Calculated properties

[BLYP] Hf₂Mn₃Fe, (10-10)-oriented film, ~12 Å thick, indexed on the ordered crystal's axes, outermost Mn replaced by Ti: net moment = 0.42 μB per atom
[optB88-vdW] Nb₃Ge₂ (#127): computed band gap = 0.00 eV
[HSE06] CoPtCu₁₂ (#148) (remark: not the ground state): energy of formation = -0.05 eV per atom
[r²SCAN] B20 PtAl (001) surface, thickness t = 4.9 Å: surface energy = 1.52 J/m²
[r²SCAN] L12 Mn₃Ge, Re substituting for Mn, 1 of 24 replaced: substitution energy = 0.18 eV
[PBEsol] Y2ScTe2 (P4/mbm): elastic constant C33 = 120.3 GPa, elastic constant C44 = 52.15 GPa, Poisson's ratio (Hill average) = 0.294, longitudinal speed of sound in a polycrystal = 4.385 km/s, transverse speed of sound in a polycrystal = 2.369 km/s, elastic Debye temperature = 267.5 K
[SCAN+rVV10] HfPdSi (#62), neutral Al interstitial, vs. pure elements, 24 atoms/cell (remark: doubtful: it includes the strain energy of another functional's geometry): defect formation energy = 4.48 eV
[LDA] SnZnSe₂ (#186): hole mass (harmonic mean over directions) = 0.354 m_e